Computed values

Compound  Case  Method  Remark  Result
baddeleyite (zirconium(IV) oxide)  Sc<sub>Zr</sub>–Nb<sub>Zr</sub>, charge 0, atom: Nb with 7 O at 1.88 to 2.31 Å, part of the defect  r2SCAN ΔSCF  such values missed their lab check, which had only other elements  Nb 3d BE shift referenced to the niobium-on-zirconium defect with charge +1 -0.24 eV; initial-state component of the Nb 3d XPS chemical shift, referenced to niobium substituting for zirconium in the +1 charge state -0.27 eV; final-state contribution to the Nb 3d core-level shift relative to Nb on the Zr site in charge state +1 0.03 eV
monoclinic hafnium(IV) oxide  Sc<sub>Hf</sub>–Nb<sub>Hf</sub>, charge 0, atom: Nb with 7 O at 1.88 to 2.28 Å, part of the defect  PBEsol ΔSCF on r2SCAN geometries  such values missed their lab check, which had only other elements  Nb 3d BE shift referenced to the niobium-on-hafnium defect with charge +1 -0.26 eV